DFT results

lanthanum vanadium oxide (LaV₃O₉) (P2₁/m, #11), Mo_V, Wyckoff position 4f (0.44, 0.57, 0.3); r²SCAN with HSE06 band edges; unpaired electrons (charge +1) 0.00; unpaired electrons (charge 0) 1
AlCaFO₄Si (C2/c, #15), Ti_Al; r²SCAN with HSE06 band edges; unpaired electrons (charge +1) 0.00; unpaired electrons (charge 0) 1; unpaired electrons (charge -1) 2; unpaired electrons (charge -2) 1; unpaired electrons (charge -3) 2